First-principles data

Q: What does mBEEF give for SnTiS3Se in C2/m (remark: doubtful: it includes the strain energy of another functional's geometry)?
A: The formation energy from the elements is -0.8 eV atom⁻¹.

Task: estimate the HSE12s result for Al2ZnAuY in I4mm.
Answer: atomic volume 19 A^3/atom

Task: estimate the PET-OMAD-S+D3(BJ) (machine-learned potential) result for AlGaLi2Se4 in I-42m.
Answer: wavenumber of the lowest-lying optical phonon at the Brillouin zone centre (negative if imaginary) 72.32 1/cm

Q: What does HSE06 give for CuAg3La2 in Cm?
A: The atomic volume is 24 A^3/atom.

Q: What does HSE06 give for Al5Ag3 in P-6m2?
A: The bulk modulus B is 88 GPa.

Task: estimate the MACE-MPA-0 (machine-learned potential) result for Zn2PCl2 in C2/m.
Answer: atomic volume 21 A^3/atom

Task: estimate the GW (G0W0 from PBEsol) result for ZnBi2ZrO6 in R3.
Answer: computed min. direct gap 4.208 eV

Q: What does vdW-DF-cx give for Na3H2F in P-3m1 (remark: without LO-TO splitting)?
A: The ω_max(Γ) is 919 1/cm.